Calculated properties

Formula & Space group & Case & Theory & Formation energy [eV] \\
\hline
GeSi5N8 & Pm & neutral Si vacancy (site 1 of 5), 28-atom cell, from the pure elements & MACE-MPA-0 (machine-learned potential) & 11.54 \\
SnHfO$_4$ & I4$_1$md, no. 109 & neutral oxygen vacancy (next to 2 Hf and 1 Sn), 24-site supercell, all Δμ = 0 relative to the elemental phases & SevenNet-l3i5 (machine-learned potential) & 4.61 \\